Mg₃Zn₂Se₂Te₃ (Imm2) / HSE06 / volume 29.0 Å^3/atom
SnHg2Cd2S5 (Imm2) / HSE06 / min. optical phonon freq. at Γ (imag. as negative) -42.62 cm⁻¹
Y₂SeS₂ (C2/m) / PET-OMat-S (machine-learned potential) / VRH shear modulus G 33.34 GPa / aggregate Young's modulus Y (VRH) 80.82 GPa / maximum zone-centre vibrational frequency of the computational cell 287.4 cm⁻¹ / excess enthalpy over a mechanical mixture of C2/m Y₂Se₃ and C2/m Y₂S₃ -2.471 meV atom⁻¹ / VRH Poisson's ratio 0.212 / longitudinal wave velocity of the polycrystalline aggregate 4.811 km s⁻¹
Cs₄TlBr₅ (I4) / HLE16 / calculated smallest direct gap 5.397 eV
Y3BiS4Se2 (Pm) / r²SCAN+D3(BJ) / mass density 4.754 g/cm³ / average nearest-neighbor distance 2.704 Å / lattice constant a 7.046 Å / b-axis lattice constant 4.051 Å / unit-cell parameter c 9.621 Å / lattice angle β of the conventional cell 104.3 deg
C54 RuAl₂, biaxially strained by -3% in the (001) plane, cell otherwise fixed / PBEsol (remark: without LO-TO splitting) / highest phonon wavenumber at q = 0 (without LO–TO splitting) 499 cm⁻¹
AlZn₃GaSe₆ (R3m) / LDA / volume 21.9 Å^3/atom
Au₂Cd₃ (P-3m1) / r²SCAN+rVV10 / near-Fermi-level density of states (DOS, window half-width ≈ 0.2 eV) 0.323 states/eV per atom
Hf2TiS3Se3 (R3) / HSE06 / calculated smallest direct gap 1.567 eV
TiZn₂Al (P4/mmm) / LDA (remark: doubtful: it includes the strain energy of another functional's geometry) / formation enthalpy -0.35 eV atom⁻¹
SnSi₃ (P3m1) / B1WC / calculated E_gap 0.66 eV
MgHgZnCdTe₄ (Cm) / HSEsol / calculated E_gap 1.27 eV
In₃Ga₂Al₂P₇ (R3m) / PBEsol / electron effective mass m* 0.19 m_e
Rh3Ir (Pm-3m), -3% uniaxial strain along [001] / r2SCAN (remark: without LO-TO splitting) / highest phonon wavenumber at q = 0 (without LO–TO splitting) 241 cm⁻¹
CuPt-ordered InAlP₂ (R3m) / PBEsol / volume 22.8 Å^3/atom
Sc₂PtGa₃ (P3m1) / r2SCAN / min. optical phonon freq. at Γ (imag. as negative) 98.69 cm⁻¹